Relaxed structures from a DFT study of H2 adsorbed on Al-terminated Al3Ti(110) precovered with 17.1 Al per nm²

They can include metastable forms and reference structures, such as a clean host or a free molecule. Learned potentials proposed many of the starting structures, and made any amorphous part.

A slab (Al90H2Ti18), relaxed in rev-vdW-DF2 with the first 48 atoms held:
110
Lattice="10.842 0 0 -2.7105 12.9145 0 0 0 27.5" pbc="T T F"
Al 1.355 2.152 6
Al 4.066 2.152 6
Al 6.776 2.152 6
Al 9.487 2.152 6
Al -1.355 6.457 6
Al 1.355 6.457 6
Al 4.066 6.457 6
Al 6.776 6.457 6
Al -1.355 10.762 6
Al 1.355 10.762 6
Al 4.066 10.762 6
Al 6.776 10.762 6
Al 0 0 7.355
Ti 2.711 0 7.355
Al 5.421 0 7.355
Ti 8.132 0 7.355
Ti 0 4.305 7.355
Al 2.71 4.305 7.355
Ti 5.421 4.305 7.355
Al 8.132 4.305 7.355
Al 0 8.61 7.355
Ti 2.711 8.61 7.355
Al 5.421 8.61 7.355
Ti 8.131 8.61 7.355
Al 1.355 2.152 8.71
Al 4.066 2.152 8.71
Al 6.776 2.152 8.71
Al 9.487 2.152 8.71
Al -1.355 6.457 8.71
Al 1.355 6.457 8.71
Al 4.066 6.457 8.71
Al 6.776 6.457 8.71
Al -1.355 10.762 8.71
Al 1.355 10.762 8.71
Al 4.066 10.762 8.71
Al 6.776 10.762 8.71
Ti 0 0 10.066
Al 2.711 0 10.066
Ti 5.421 0 10.066
Al 8.132 0 10.066
Al 0 4.305 10.066
Ti 2.71 4.305 10.066
Al 5.421 4.305 10.066
Ti 8.132 4.305 10.066
Ti 0 8.61 10.066
Al 2.711 8.61 10.066
Ti 5.421 8.61 10.066
Al 8.131 8.61 10.066
Al 1.355 2.152 11.408
Al 4.066 2.152 11.409
Al 6.776 2.152 11.408
Al 9.487 2.152 11.409
Al -1.356 6.457 11.408
Al 1.355 6.457 11.409
Al 4.066 6.457 11.408
Al 6.776 6.457 11.409
Al -1.355 10.762 11.409
Al 1.355 10.762 11.408
Al 4.065 10.762 11.409
Al 6.776 10.762 11.408
Ti 2.71 0 12.714
Ti 8.131 0 12.713
Ti 0 4.305 12.712
Ti 5.421 4.305 12.713
Ti 2.71 8.61 12.713
Ti 8.131 8.61 12.712
Al 0 0 12.86
Al 5.421 0 12.86
Al 2.71 4.304 12.858
Al 8.131 4.304 12.859
Al 0 8.61 12.858
Al 5.421 8.61 12.859
Al 1.355 2.153 14.13
Al 4.065 2.152 14.13
Al 6.776 2.152 14.131
Al 9.486 2.152 14.13
Al -1.356 6.457 14.13
Al 1.355 6.457 14.13
Al 4.066 6.458 14.13
Al 6.776 6.457 14.13
Al -1.356 10.762 14.13
Al 1.355 10.762 14.131
Al 4.065 10.762 14.13
Al 6.776 10.762 14.131
Al 2.71 0 15.52
Al 8.131 0 15.518
Al -0.001 4.306 15.516
Al 5.421 4.306 15.516
Al 2.711 8.61 15.516
Al 8.131 8.609 15.516
Al 0 0 15.741
Al 5.42 0.001 15.741
Al 2.71 4.308 15.734
Al 8.131 4.305 15.737
Al 0 8.608 15.735
Al 5.421 8.61 15.737
Al 1.355 2.159 16.967
Al 4.065 2.158 16.963
Al 6.776 2.154 16.971
Al 9.486 2.154 16.966
Al -1.356 6.457 16.97
Al 1.355 6.458 16.965
Al 4.066 6.458 16.97
Al 6.776 6.458 16.964
Al -1.356 10.757 16.963
Al 1.355 10.758 16.969
Al 4.065 10.762 16.966
Al 6.776 10.762 16.971
H 2.538 0.091 19.813
H -0.188 12.889 20.555

A slab (Al90H2Ti18), relaxed in rev-vdW-DF2 with the first 48 atoms held:
110
Lattice="10.842 0 0 -2.7105 12.9145 0 0 0 27.5" pbc="T T F"
Al 1.355 2.152 6
Al 4.066 2.152 6
Al 6.776 2.152 6
Al 9.487 2.152 6
Al -1.355 6.457 6
Al 1.355 6.457 6
Al 4.066 6.457 6
Al 6.776 6.457 6
Al -1.355 10.762 6
Al 1.355 10.762 6
Al 4.066 10.762 6
Al 6.776 10.762 6
Al 0 0 7.355
Ti 2.711 0 7.355
Al 5.421 0 7.355
Ti 8.132 0 7.355
Ti 0 4.305 7.355
Al 2.71 4.305 7.355
Ti 5.421 4.305 7.355
Al 8.132 4.305 7.355
Al 0 8.61 7.355
Ti 2.711 8.61 7.355
Al 5.421 8.61 7.355
Ti 8.131 8.61 7.355
Al 1.355 2.152 8.71
Al 4.066 2.152 8.71
Al 6.776 2.152 8.71
Al 9.487 2.152 8.71
Al -1.355 6.457 8.71
Al 1.355 6.457 8.71
Al 4.066 6.457 8.71
Al 6.776 6.457 8.71
Al -1.355 10.762 8.71
Al 1.355 10.762 8.71
Al 4.066 10.762 8.71
Al 6.776 10.762 8.71
Ti 0 0 10.066
Al 2.711 0 10.066
Ti 5.421 0 10.066
Al 8.132 0 10.066
Al 0 4.305 10.066
Ti 2.71 4.305 10.066
Al 5.421 4.305 10.066
Ti 8.132 4.305 10.066
Ti 0 8.61 10.066
Al 2.711 8.61 10.066
Ti 5.421 8.61 10.066
Al 8.131 8.61 10.066
Al 1.355 2.152 11.408
Al 4.066 2.153 11.409
Al 6.777 2.152 11.408
Al 9.487 2.153 11.409
Al -1.355 6.457 11.408
Al 1.355 6.457 11.409
Al 4.066 6.457 11.408
Al 6.777 6.457 11.409
Al -1.355 10.762 11.409
Al 1.355 10.762 11.408
Al 4.066 10.762 11.409
Al 6.776 10.762 11.408
Ti 2.711 0 12.712
Ti 8.132 0 12.713
Ti 0.001 4.305 12.713
Ti 5.422 4.305 12.714
Ti 2.711 8.61 12.713
Ti 8.132 8.61 12.713
Al 0.001 0.001 12.859
Al 5.421 0.001 12.858
Al 2.711 4.305 12.86
Al 8.132 4.305 12.86
Al 0.001 8.609 12.859
Al 5.422 8.609 12.858
Al 1.356 2.153 14.131
Al 4.066 2.152 14.13
Al 6.777 2.152 14.131
Al 9.487 2.153 14.13
Al -1.355 6.457 14.131
Al 1.356 6.457 14.13
Al 4.066 6.457 14.131
Al 6.777 6.457 14.13
Al -1.355 10.762 14.13
Al 1.356 10.762 14.13
Al 4.066 10.762 14.13
Al 6.777 10.762 14.13
Al 2.711 -0.001 15.516
Al 8.133 0 15.516
Al 0.001 4.305 15.518
Al 5.422 4.305 15.52
Al 2.711 8.61 15.516
Al 8.133 8.611 15.516
Al 0.001 0 15.737
Al 2.712 4.305 15.741
Al 8.132 4.305 15.741
Al 0.001 8.61 15.737
Al 5.422 8.613 15.734
Al 2.712 12.913 15.734
Al 4.067 2.148 16.963
Al 6.778 2.148 16.968
Al 1.357 2.152 16.971
Al 9.488 2.152 16.966
Al -1.354 6.459 16.971
Al 1.357 6.458 16.966
Al 4.067 6.463 16.968
Al 6.778 6.464 16.962
Al -1.354 10.762 16.964
Al 1.356 10.762 16.97
Al 4.067 10.763 16.965
Al 6.778 10.763 16.97
H 5.492 4.378 19.795
H 5.452 4.278 20.539

A slab (Al90H2Ti18), relaxed in rev-vdW-DF2 with the first 48 atoms held:
110
Lattice="10.842 0 0 -2.7105 12.9145 0 0 0 27.5" pbc="T T F"
Al 1.355 2.152 6
Al 4.066 2.152 6
Al 6.776 2.152 6
Al 9.487 2.152 6
Al -1.355 6.457 6
Al 1.355 6.457 6
Al 4.066 6.457 6
Al 6.776 6.457 6
Al -1.355 10.762 6
Al 1.355 10.762 6
Al 4.066 10.762 6
Al 6.776 10.762 6
Al 0 0 7.355
Ti 2.711 0 7.355
Al 5.421 0 7.355
Ti 8.132 0 7.355
Ti 0 4.305 7.355
Al 2.71 4.305 7.355
Ti 5.421 4.305 7.355
Al 8.132 4.305 7.355
Al 0 8.61 7.355
Ti 2.711 8.61 7.355
Al 5.421 8.61 7.355
Ti 8.131 8.61 7.355
Al 1.355 2.152 8.71
Al 4.066 2.152 8.71
Al 6.776 2.152 8.71
Al 9.487 2.152 8.71
Al -1.355 6.457 8.71
Al 1.355 6.457 8.71
Al 4.066 6.457 8.71
Al 6.776 6.457 8.71
Al -1.355 10.762 8.71
Al 1.355 10.762 8.71
Al 4.066 10.762 8.71
Al 6.776 10.762 8.71
Ti 0 0 10.066
Al 2.711 0 10.066
Ti 5.421 0 10.066
Al 8.132 0 10.066
Al 0 4.305 10.066
Ti 2.71 4.305 10.066
Al 5.421 4.305 10.066
Ti 8.132 4.305 10.066
Ti 0 8.61 10.066
Al 2.711 8.61 10.066
Ti 5.421 8.61 10.066
Al 8.131 8.61 10.066
Al 1.355 2.152 11.408
Al 4.066 2.152 11.409
Al 6.776 2.152 11.408
Al 9.487 2.152 11.41
Al -1.355 6.457 11.408
Al 1.355 6.457 11.409
Al 4.066 6.457 11.408
Al 6.776 6.457 11.409
Al -1.355 10.762 11.409
Al 1.355 10.762 11.408
Al 4.066 10.762 11.41
Al 6.776 10.762 11.408
Ti 2.711 0 12.714
Ti 8.132 0 12.713
Ti 0 4.305 12.713
Ti 5.421 4.305 12.713
Ti 2.711 8.61 12.712
Ti 8.132 8.61 12.712
Al 0 0 12.861
Al 5.421 0 12.86
Al 2.711 4.305 12.858
Al 8.132 4.305 12.859
Al 0 8.61 12.858
Al 5.421 8.61 12.859
Al 1.355 2.153 14.131
Al 4.066 2.152 14.13
Al 6.776 2.153 14.131
Al 9.487 2.152 14.13
Al -1.355 6.458 14.13
Al 1.355 6.458 14.13
Al 4.066 6.458 14.13
Al 6.776 6.458 14.13
Al -1.355 10.762 14.13
Al 1.355 10.762 14.131
Al 4.066 10.763 14.13
Al 6.776 10.763 14.131
Al 2.71 0.001 15.52
Al 8.131 0.001 15.518
Al -0.001 4.306 15.516
Al 5.421 4.306 15.516
Al 2.711 8.611 15.516
Al 8.131 8.61 15.516
Al 0 0.001 15.741
Al 5.42 0.001 15.741
Al 2.71 4.309 15.734
Al 8.131 4.306 15.737
Al 0 8.609 15.735
Al 5.421 8.611 15.737
Al 1.355 2.16 16.967
Al 4.065 2.159 16.963
Al 6.776 2.155 16.971
Al 9.486 2.154 16.966
Al -1.355 6.458 16.97
Al 1.355 6.459 16.965
Al 4.066 6.459 16.97
Al 6.776 6.459 16.964
Al -1.355 10.759 16.964
Al 1.355 10.759 16.969
Al 4.065 10.763 16.966
Al 6.776 10.762 16.971
H 2.621 0.244 19.87
H -0.117 12.793 20.526

A slab (Al90H2Ti18), relaxed in rev-vdW-DF2 with the first 48 atoms held:
110
Lattice="10.842 0 0 -2.7105 12.9145 0 0 0 27.5" pbc="T T F"
Al 1.355 2.152 6
Al 4.066 2.152 6
Al 6.776 2.152 6
Al 9.487 2.152 6
Al -1.355 6.457 6
Al 1.355 6.457 6
Al 4.066 6.457 6
Al 6.776 6.457 6
Al -1.355 10.762 6
Al 1.355 10.762 6
Al 4.066 10.762 6
Al 6.776 10.762 6
Al 0 0 7.355
Ti 2.711 0 7.355
Al 5.421 0 7.355
Ti 8.132 0 7.355
Ti 0 4.305 7.355
Al 2.71 4.305 7.355
Ti 5.421 4.305 7.355
Al 8.132 4.305 7.355
Al 0 8.61 7.355
Ti 2.711 8.61 7.355
Al 5.421 8.61 7.355
Ti 8.131 8.61 7.355
Al 1.355 2.152 8.71
Al 4.066 2.152 8.71
Al 6.776 2.152 8.71
Al 9.487 2.152 8.71
Al -1.355 6.457 8.71
Al 1.355 6.457 8.71
Al 4.066 6.457 8.71
Al 6.776 6.457 8.71
Al -1.355 10.762 8.71
Al 1.355 10.762 8.71
Al 4.066 10.762 8.71
Al 6.776 10.762 8.71
Ti 0 0 10.066
Al 2.711 0 10.066
Ti 5.421 0 10.066
Al 8.132 0 10.066
Al 0 4.305 10.066
Ti 2.71 4.305 10.066
Al 5.421 4.305 10.066
Ti 8.132 4.305 10.066
Ti 0 8.61 10.066
Al 2.711 8.61 10.066
Ti 5.421 8.61 10.066
Al 8.131 8.61 10.066
Al 1.355 2.152 11.408
Al 4.066 2.152 11.409
Al 6.776 2.152 11.408
Al 9.487 2.152 11.409
Al -1.355 6.457 11.408
Al 1.355 6.457 11.409
Al 4.066 6.457 11.408
Al 6.776 6.457 11.409
Al -1.355 10.762 11.409
Al 1.355 10.762 11.408
Al 4.066 10.762 11.409
Al 6.776 10.762 11.408
Ti 2.711 0 12.714
Ti 8.132 0 12.713
Ti 0 4.305 12.713
Ti 5.421 4.305 12.713
Ti 2.711 8.61 12.712
Ti 8.131 8.61 12.712
Al 0 0 12.86
Al 5.421 0 12.86
Al 2.711 4.305 12.858
Al 8.132 4.305 12.859
Al 0 8.61 12.858
Al 5.421 8.611 12.859
Al 1.355 2.153 14.131
Al 4.066 2.153 14.13
Al 6.776 2.153 14.131
Al 9.487 2.153 14.13
Al -1.355 6.458 14.13
Al 1.355 6.458 14.13
Al 4.066 6.458 14.13
Al 6.776 6.458 14.13
Al -1.355 10.762 14.13
Al 1.355 10.762 14.131
Al 4.066 10.763 14.13
Al 6.776 10.763 14.131
Al 2.711 0.001 15.52
Al 8.132 0.001 15.518
Al 0 4.307 15.516
Al 5.422 4.307 15.516
Al 2.711 8.611 15.516
Al 8.132 8.61 15.516
Al 0.001 0.001 15.741
Al 5.421 0.002 15.741
Al 2.711 4.309 15.734
Al 8.132 4.306 15.737
Al 0 8.609 15.735
Al 5.421 8.611 15.737
Al 1.355 2.16 16.968
Al 4.066 2.16 16.962
Al 6.777 2.155 16.971
Al 9.487 2.155 16.966
Al -1.355 6.459 16.97
Al 1.355 6.459 16.965
Al 4.066 6.459 16.97
Al 6.776 6.459 16.965
Al -1.355 10.759 16.964
Al 1.355 10.759 16.969
Al 4.066 10.763 16.966
Al 6.777 10.763 16.971
H 2.732 0.243 19.832
H 0.029 12.864 20.524

A slab (Al90H2Ti18), relaxed in rev-vdW-DF2 with the first 48 atoms held:
110
Lattice="10.842 0 0 -2.7105 12.9145 0 0 0 27.5" pbc="T T F"
Al 1.355 2.152 6
Al 4.066 2.152 6
Al 6.776 2.152 6
Al 9.487 2.152 6
Al -1.355 6.457 6
Al 1.355 6.457 6
Al 4.066 6.457 6
Al 6.776 6.457 6
Al -1.355 10.762 6
Al 1.355 10.762 6
Al 4.066 10.762 6
Al 6.776 10.762 6
Al 0 0 7.355
Ti 2.711 0 7.355
Al 5.421 0 7.355
Ti 8.132 0 7.355
Ti 0 4.305 7.355
Al 2.71 4.305 7.355
Ti 5.421 4.305 7.355
Al 8.132 4.305 7.355
Al 0 8.61 7.355
Ti 2.711 8.61 7.355
Al 5.421 8.61 7.355
Ti 8.131 8.61 7.355
Al 1.355 2.152 8.71
Al 4.066 2.152 8.71
Al 6.776 2.152 8.71
Al 9.487 2.152 8.71
Al -1.355 6.457 8.71
Al 1.355 6.457 8.71
Al 4.066 6.457 8.71
Al 6.776 6.457 8.71
Al -1.355 10.762 8.71
Al 1.355 10.762 8.71
Al 4.066 10.762 8.71
Al 6.776 10.762 8.71
Ti 0 0 10.066
Al 2.711 0 10.066
Ti 5.421 0 10.066
Al 8.132 0 10.066
Al 0 4.305 10.066
Ti 2.71 4.305 10.066
Al 5.421 4.305 10.066
Ti 8.132 4.305 10.066
Ti 0 8.61 10.066
Al 2.711 8.61 10.066
Ti 5.421 8.61 10.066
Al 8.131 8.61 10.066
Al 1.355 2.152 11.408
Al 4.066 2.152 11.409
Al 6.776 2.152 11.408
Al 9.487 2.152 11.409
Al -1.355 6.457 11.408
Al 1.355 6.457 11.409
Al 4.066 6.457 11.408
Al 6.776 6.457 11.409
Al -1.355 10.762 11.409
Al 1.355 10.762 11.408
Al 4.066 10.762 11.409
Al 6.776 10.762 11.408
Ti 2.711 0 12.713
Ti 8.131 0 12.713
Ti 0 4.305 12.714
Ti 5.421 4.305 12.713
Ti 2.711 8.61 12.712
Ti 8.131 8.61 12.712
Al 0 0 12.858
Al 5.421 0 12.859
Al 2.711 4.305 12.86
Al 8.131 4.305 12.86
Al 0 8.609 12.858
Al 5.421 8.609 12.859
Al 1.355 2.152 14.131
Al 4.066 2.152 14.13
Al 6.776 2.152 14.131
Al 9.487 2.152 14.13
Al -1.355 6.457 14.131
Al 1.355 6.457 14.13
Al 4.066 6.457 14.131
Al 6.776 6.457 14.13
Al -1.355 10.762 14.13
Al 1.355 10.762 14.13
Al 4.066 10.762 14.13
Al 6.776 10.762 14.13
Al 2.711 -0.001 15.516
Al 0 4.304 15.52
Al 5.421 4.304 15.518
Al 2.711 8.61 15.516
Al 8.131 8.609 15.516
Al 5.42 12.913 15.516
Al 5.421 -0.001 15.737
Al 2.71 4.304 15.741
Al 8.132 4.304 15.741
Al 0 8.611 15.734
Al 5.421 8.609 15.737
Al -2.711 12.91 15.734
Al 1.355 2.146 16.967
Al 9.486 2.145 16.962
Al 4.066 2.151 16.966
Al 6.776 2.151 16.971
Al -1.355 6.462 16.968
Al 1.355 6.462 16.964
Al 4.065 6.457 16.971
Al 6.776 6.457 16.966
Al -1.355 10.761 16.965
Al 1.355 10.762 16.97
Al 4.066 10.761 16.965
Al 6.776 10.761 16.97
H -0.057 4.174 19.784
H -0.073 4.329 20.52
